Calculations on SbAs₃Se₆ in #11 (uniaxially strained by +1.6% along [100], zero transverse strain) with PET-OMAD-S+D3(BJ) (machine-learned potential) yield an energy difference ΔE with respect to the unstrained lattice of 1.430 meV per atom and a σ_uniaxial (tensile > 0) of 1.213 GPa.